Crystal & Case & Theory & Remark & Orders of magnitude by which uptake on Cu(111) is faster than on ZrO2 at 150 °C \\
\hline
bare Cu(111) against ZrO2(-111) (monoclinic, hydroxylated, 4.5 bridging OH per nm²) & initial uptake of tetrakis(dimethylamido)zirconium after the inhibitor bis(dimethylamino)dimethylsilane (100 Pa; a layer with a one-molecule gap in each cell wherever it stays), 10 Pa precursor partial pressure & transition-state theory on rev-vdW-DF2//r2SCAN+rVV10 (no better than guessing on published processes) & this method missed its lab check on sticking probabilities; first steps on ideal surfaces, not a film's selectivity; this approach missed its lab check on selectivity; uptake on Cu(111) may be too high & 0.3 \\